Computed values

Compound  Symmetry  Case  Functional  Remark  Result
dissociative electron capture by gaseous CH2=NH to yield H2CN and H⁻  -  parent molecule: methanimine  B2GP-PLYP-D3(BJ)//ωB97X-D3(BJ)  not checked against measurements  thermochemical threshold energy at 0 K 3.14 eV
[Cu(C2H6O7P2)(H2O)3](aq) + H2O ⇌ [Cu(C2H5O7P2)(H2O)4]⁻(aq) + H⁺(aq)  -  ligand, in any protonation state: 1-hydroxyethane-1,1-diphosphonate  ωB97M-V/C-PCM//B3LYP-D4 with no outer waters and a literature proton hydration energy  the same calculation in ωB97M-V/SMD missed its lab check  pKa at 25 °C 9.3
GaN  -  boron–phosphorus defect pair (B_Ga–P_N), in its lowest form at each charge  HSE06  not checked against measurements  lowest principal value of the elastic dipole (positive if it expands the crystal) (charge 0) -0.9 eV; middle principal value of the elastic dipole (positive if it expands the crystal) (charge 0) 0.3 eV; highest principal value of the elastic dipole (positive if it expands the crystal) (charge 0) 5.2 eV
reaction Ru(C6H6)* → Ru(cyclo[CCHCHCHCHCH])* + H* on Ru/Si-terminated CsCl-type RuSi(110)  -  -  r2SCAN+rVV10//rev-vdW-DF2  this method puts whole depositions too far uphill  reaction energy (each species adsorbed separately) 1.43 eV
B-site Zn substitutional in a freestanding hexagonal BN sheet  -  -  HSE06  the conduction band edge is a weakly bound state; such values missed their lab check  transition level below conduction band (+1/0) 5.89 eV; transition level below conduction band (0/-1) 3.82 eV
t-HfO2:Mn (P42/nmc) with 6.25% Mn on the cation sublattice and 3.12% charge-compensating V_O on the O sublattice  -  stress-free, one quasi-random Hf30Mn2O62 cell  r2SCAN+rVV10  the tetragonal cell is distorted, and is tetragonal only on average  effective coordination number of Mn 5.5; mean bond length of Mn 2.168 Å; effective coordination number of Hf 6.7; mean bond length of Hf 2.131 Å; effective coordination number of O 3.4; mean bond length of O 2.135 Å
pristine Cu(111)  -  H2 adsorbed on a full inhibitor layer of acetic acid (bound by AcOH → C2H3O2* + ½ H2; 6.7 per nm²), 1.48 nm² cell  optB88-vdW//r2SCAN+rVV10  r2SCAN+rVV10 missed its lab check on layers' densities and losses  molecular adsorption energy (negative if bound) -0.05 eV
interstitial F at the metastable form of the coincidence interface of Al-terminated θ-CuAl2(001) with Ta-terminated WC-type TaN(0001)  -  one solute atom per 1.08 nm², matched at 3:15 surface cells, rotated by 15°, TaN strained by 0.1% and -3.7%  r2SCAN  this method missed its lab check; an idealized interface, with no sites tried inside the TaN; the clean interface may be only metastable; the host has moments that may be an artifact; the conductor would break within itself first; the fracture surfaces are metastable  Rice-Wang change in the work of separation per solute atom (negative if embrittling) (solute on the TaN fracture surface) -1.09 eV; change in the work of separation per area (solute on the TaN fracture surface) -0.16 J/m²
Σ9 (114)[1-10] STGB in fcc Rh  -  -  PBEsol  the same calculation in r2SCAN missed its lab check  grain boundary energy 1.342 J/m²
Hf5Ir3  #193  r2SCAN structure  r2SCAN + Boltzmann transport with a constant mean free path  this method missed its lab check; so anisotropic that a polycrystal's value can lie far from the mean  apparent carrier density from the size of the mean Hall coefficient at 295 K 1.10 ×10²² cm⁻³; Hall mobility at 295 K per nm of mean free path 2.68 cm²/(V s)
gas-phase reaction InMe2(SiH3) → InMe2 + SiH3  -  -  CCSD(T)//PBE0-D3(BJ)  not checked against measurements  bond dissociation enthalpy at 298 K 259.4 kJ/mol
Al3Ti  #139  vacancy-mediated Al self-diffusion jump, 2.87 Å jump with fractional vector 0, -0.5, -0.25, from the 2b Al site to the 4d Al site, D022 structure  PBEsol  not checked against measurements  energy barrier 0.93 eV; energy barrier of the reverse jump 1.18 eV
gas-phase reaction Al(N(CH3)2)2(dmap) → AlH(N(CH3)2)(dmap) + CH3NCH2  -  dmap: 1-dimethylamino-2-propoxide  transition-state theory on CCSD(T)//PBE0-D3(BJ) with Lindemann falloff  the same calculation in ωB97M-V missed its lab check on main-group rates  log10 of the rate constant in s⁻¹ (300 °C, in 100 Pa of N2) -7.0
HfO2  Pca21  Si on Hf's site, charge -1, spin 1/2, about C1 symmetry, nucleus: O with 1 Si at 1.70 Å and 2 Hf at 2.09 to 2.24 Å, 1.7 Å from the atom with the most spin  PBEsol on HSE06 geometries  the electron may be partly the host's own  isotropic ¹⁷O hyperfine coupling a -32.7 MHz; axial ¹⁷O hyperfine coupling b (A∥ = a + 2b) -5.90 MHz; net spin on the atom (in its Voronoi cell) 0.038 electrons
Cl on O's site in amorphous Ga-Zn oxide (Ga:Zn = 1:1)  -  at an O site originally bonded to Ga at 1.92 Å, Ga at 1.96 Å, Zn at 2.00 Å, Zn at 2.21 Å, Fermi level at the conduction band minimum, against ½Cl2 and ½O2  DD-PBE0  a learned potential made the glass; not checked against measurements; one site in one model  formation energy (charge +1) 2.46 eV
interstitial H in amorphous In-Ga-Zn-O with an In:Ga:Zn atomic ratio of 1:3:2  -  -  HISS + transition-state theory with r2SCAN prefactors  a learned potential made the glass; the activation energy is too high, to judge by measurements  standard deviation over samples of the activation energy of the defect's diffusivity (charge +1, 100 to 400 °C) 0.23 eV